compound; symmetry; case; method; remark; result
α-cristobalite SiO2(101) with 4.9 single silanols per nm²; -; "reaction O-Sb(NMe2)2* + H2O → O-Sb(NMe2)(OH)* + HNMe2 (co-reactant's ligand exchange; following O-H* + Sb(NMe2)3 → O-Sb(NMe2)2* + HNMe2; the grafted Sb is bonded to one O of the surface), 1.63 nm² cell"; r2SCAN+rVV10; "this method missed its lab check on barriers; a higher saddle may lie on the way; other bonds change too; the saddle covers only a later part of the step; the saddle covers only part of the step"; reverse activation energy from the adsorbed products 0.37 eV
alpha-aluminum oxide; -; Ga on the Al site next to F on the O site, in its lowest form at each charge; r²SCAN; not checked against measurements; "lowest principal value of the force dipole tensor at defect charge q = +1, Fermi level at the top of the valence band (positive when it dilates the crystal) 2.4 eV; intermediate principal value of the elastic dipole tensor (positive = expansive) for charge state +1, Fermi level at the VBM 6.3 eV; largest principal value of the elastic dipole tensor in charge state +1 with the Fermi level at the VBM (positive for lattice expansion) 11.9 eV"
H-saturated Si(100)-2×1 (two H per dimer, one on each Si); -; gain peak (mostly the antisymmetric C-H stretch of CH3 bonded to Si) in the infrared difference spectrum (after less before, reacting groups only, field normal to the surface, 20 cm-1 line width) of the step Si-H* + SiMe3(NMe2) → Si-SiMe3* + HNMe2, 1.2 nm² cell; r2SCAN+rVV10; "not checked against measurements; the product may have lower forms"; infrared intensity per cell of a single line as high as the gain peak 15 km/mol
hydroxylated bixbyite Y2O3(111), with 3.1 bridging OH per nm²; -; etch step *Y + *OH + HF(g) + HF(g) → *Y-F + HF(g) + H2O(g) (HF turning OH into H2O, with a second HF as the proton's relay), 1.94 nm² cell; r2SCAN+rVV10; "the saddle covers only a later part of the step; the saddle may be that of another motion"; "ZPE correction to Ea, referenced to the start of the path -0.01 eV; change in zero-point energy from the separated reactants to the transition state 0.18 eV"
supported Sb cluster (4 atoms) on clean TiO2(110) in the rutile structure; -; lowest flat-lying form; r2SCAN+rVV10; depends on the slab's thickness; "minimum Sb–Sb distance within the cluster 2.84 angstrom; shortest adsorbate–O(surface) distance 2.04 angstrom; Bader charge transfer from the cluster to the support (positive when the cluster loses electrons) 0.77 e; net Hirshfeld spin moment of the cluster 0.0 μ_B; adhesion energy relative to the free cluster frozen in its supported geometry (positive = bound) 2.39 eV"
an O vacancy near the interface of monoclinic ZrO2(001) on amorphous SiO2; -; 1.9 Å into the amorphous SiO2 from interface 2, at a site bonded to 2 Si; HSE; "one site in one model; not converged with the cell's size; this method missed its lab check; includes rebonding"; configuration coordinate displacement ΔQ for the +2/0 transition 21.7 amu^½ Å
HCO adsorbed on Ru(0001) precovered with 9.8 O per nm²; -; 1.02 nm² cell; optB88-vdW//rev-vdW-DF2; the same calculation in rev-vdW-DF2 missed its lab check on clean surfaces; formation energy relative to CH4(g), H2O(g) and H2(g) 1.64 eV
amorphous HfO2 with 6.7 OH per nm², then modified (added HCl: 0.8 per nm²); -; recoil ejection of H2O from the surface, kick along the outward normal to the group H2O as a whole, which has 1 O-Hf bond to the surface and whose O lies 0.73 Å below the highest atom, 1.19 nm² cell at 0 K; RPBE on r2SCAN geometries; "not checked against measurements; a learned potential made the glass"; neutral H2O removal energy at frozen geometry 1.49 eV
Ta diffusion in Mo (bulk); -; -; GGA-PBEsol; the same calculation in r2SCAN missed its lab check; migration energy of the substitutional tantalum–molybdenum vacancy complex 1.32 eV
t-Hf0.5Zr0.5O2(100) (space group P42/nmc) between Ta-terminated TaN(111) electrodes in short circuit; -; 8 cation planes thick, ordered alloy, clamped to the polar phase's lattice, pseudocubic indices, fourfold axis in the plane along the polar phase's long axis, rock-salt TaN strained to fit the film, abrupt single-domain model; PBEsol on r2SCAN+rVV10 geometries; "the same calculation in HSE06 missed its lab check; some inner layers became distorted; an electrode reconstructed; rough, as the potential in the film isn't linear"; "ΦBn averaged over both interfaces 0.39 eV; (Φp,top + Φp,bottom)/2 3.73 eV"
4H-silicon carbide; -; interstitial O atom next to Be on the Si site, 4H polytype, charge -1, spin 1/2, on the quasi-cubic site of Si, about Cs symmetry, nucleus: Si with 1 O at 1.67 Å and 3 C at 1.83 to 1.87 Å, 2.49 Å from the atom with the most spin; r2SCAN on HSE06 geometries; -; Voronoi spin population of the atom 0.014 electrons
fluorinated wurtzite ZnO(10-10), with 11.9 F per nm²; -; "Si atom (in Cl3Si; bonded to 3 Cl, and to O of the surface) of reacted SiCl4 (split into Cl3Si (on O) and Cl (on Zn)), coverage 0.75 per nm²"; r2SCAN+rVV10; "the surface is metastable, as it has a lower form; other products may be lower"; "d_min(Si–Cl) 2.02 angstrom; largest bonded Si–Cl distance 2.05 angstrom; interatomic distance of the Si-O bond (adsorbate to substrate) 1.61 angstrom; height relative to the topmost heavy atom of the surface before adsorption 0.2 angstrom"
ordered In0.25Al0.75P; P-43m, no. 215; Sn on the P site, an ordered alloy; r²SCAN; this charge state isn't settled; "Bader charge of the Sn atom in charge state +2 -0.81 e; Bader charge of the Sn atom in charge state +1 -1.27 e"
entrance-channel complex of the gas-phase Pt(CH3O)F5 + CH3OH → Pt(CH3O)2F4 + HF protolysis; -; triplet; ωB97X-D3(BJ); a species has a lower, rearranged form; entropy minus the summed entropies of the isolated reactants, all at 1 bar and 298 K -161.0 J/(mol K)
Al0.25Ga0.75N capped with SiO2 on its polar surfaces; -; "added O atom (bonded to 2 Al at 1.81 to 1.82 Å and 1 Ga at 1.94 Å; 1.0 Å into the Al0.25Ga0.75N from the interface at the N face (000-1) of Al0.25Ga0.75N) at an N dangling bond (backed by two Al and one Ga) with O in place of the N (charge 0; 1.0 Å into the Al0.25Ga0.75N from the interface at the N face (000-1) of Al0.25Ga0.75N) in a stack"; HSE06 ΔSCF; "atoms' shifts narrowly missed their lab check; one small model of the interface; includes this model's interface dipole"; ΔBE(O 1s) vs. the interior mean of defect-free amorphous SiO2 -0.09 eV
amorphous In-Zn oxide (In:Zn = 1:1); -; "O atom (bonded to 1 In and 2 Zn; 3.14 Å from the defect) at an O vacancy with one H 3.6 Å away (charge -1; as H on metal; the missing O was bonded to 1 In and 3 Zn; the metals nearest to the vacant site are In at 2.0 Å, Zn at 2.1 Å, In at 2.4 Å, In at 2.6 Å and Zn at 3.1 Å)"; LAK on r2SCAN geometries; "such values missed their lab check; a learned potential made the glass; it may ionize in a larger cell; metals trap two of the electrons, and in HSE06 such forms are almost never as stable as charge +1"; ¹⁷O quadrupole coupling C_Q (eQV_zz/h) 3.68 MHz
aqueous conversion of [La(C3H2O4)2(H2O)7]⁻ (tricapped trigonal prismatic, singlet, ligand bound by 2 carboxyl O) to [La(C3H2O4)2(H2O)4]⁻ (dodecahedral, singlet, ligand bound by 4 carboxyl O); -; "balanced by liquid water; ligand, in any protonation state: malonate"; ωB97M-V/SMD//B3LYP-D4 with 12 explicit outer waters and a learned potential's vibrations; "not checked against measurements; unsure by about 10 kJ/mol"; ΔG° at 25 °C 24.0 kJ mol⁻¹
NH3(a) → NH2(a) + H(a) on the Rh(100) facet; -; -; harmonic transition-state theory on RPBE//rev-vdW-DF2; -; "base-10 logarithm of the forward reaction rate constant in s⁻¹ at 200 °C 1.2; base-10 logarithm of the forward reaction rate constant in s⁻¹ at 300 °C 3.0; base-10 logarithm of the forward reaction rate constant in s⁻¹ at 400 °C 4.3; base-10 logarithm of the per-site reverse rate constant in s⁻¹ at 300 °C and unit coverages 3.1; log10 of the reactive sticking coefficient at 300 °C -7.0"
amorphous indium-zinc oxide (2:1 In:Zn); -; "O atom (bonded to 4 In; 3.98 Å from the defect) at interstitial H (charge +1; as a hydroxyl; nearest metals Zn at 2.4 Å, In at 2.6 Å, Zn at 2.8 Å, In at 2.9 Å and In at 2.9 Å)"; r²SCAN; "such values missed their lab check; a learned potential made the glass"; "¹⁷O quadrupole coupling C_Q (eQV_zz/h) -2.56 MHz; electric field gradient asymmetry parameter 0.89"
cubic zinc sulphide; -; diffusion of the Be_Zn-V_Zn complex, path: the lowest for long-range travel, charge -2; r²SCAN; not checked against measurements; "migration barrier Em 1.65 eV; migration volume ΔVm = ∂Em/∂P 5.4 Å³; dE_m/dε for in-plane biaxial strain, (001) plane (ε > 0 in tension, min. over orientations) -60 meV/%; rate of change of the diffusion barrier with equibiaxial tensile strain in the (001) plane, highest value over orientations 19 meV/%; (∂Em/∂ε)_min over orientations, uniaxial stress along [110], tension positive -47 meV/%; max. dE_m/dε over orientations (uniaxial stress ∥ [110], tensile ε > 0) 25 meV/%"
the reaction SiCl2CH3* → CH3* + SiCl2* on Sc/Si-terminated ScSi(010) (axes c < a < b); -; -; optB88-vdW//rev-vdW-DF2; "the same calculation in rev-vdW-DF2 missed its lab check; only an estimate, as no saddle converged"; activation barrier relative to the adsorbed reactant 0.59 eV
amorphous Y2Si2O7 network; -; reaction Si-O + HF → Si-F + H-O of one molecule with one Si-O bond, at one 1.64 Å bond picked as typical, with the attacked Si bonded to 4 O, and the leaving O to 2 Si at an angle of 134° to the bond; r2SCAN on r2SCAN+rVV10 geometries; "the same calculation in r2SCAN+rVV10 missed its lab check on reaction energies; a learned potential made the glass; the search is unsure in glasses with a metal"; ΔrE relative to the infinitely separated molecule and glass, negative if exoergic 0.71 eV
free-standing GeO2 in the rutile structure (P42/mnm, (110) slab, thickness = 4 cation layers); -; 2×1 cell, with 1 × (O replaced by 2 Cl) on each face per 36 Å² cell; r2SCAN+rVV10; not checked against measurements; "surface relaxation of the metal-layer spacing d_1,2 compared with the bulk crystal (first layer outermost, mean of both surfaces) 1.6 %; surface relaxation of the metal-layer spacing d_2,3 compared with the bulk crystal (first layer outermost, mean of both surfaces) 0.2 %"
amorphous gallium-zinc oxide (2:1 Ga:Zn); -; "O atom (bonded to 2 Ga and 1 Zn; 3.19 Å from the defect) at an O vacancy holding one H (charge +1; as H on metal; the missing O was bonded to 2 Ga and 1 Zn; nearest metals Ga at 1.9 Å, Zn at 2.0 Å, Ga at 2.5 Å, Ga at 2.5 Å and Zn at 3.5 Å)"; r²SCAN; "such values missed their lab check; a learned potential made the glass; includes a lasting rearrangement of the glass"; "¹⁷O quadrupole coupling C_Q (eQV_zz/h) 4.27 MHz; electric field gradient asymmetry parameter 0.43"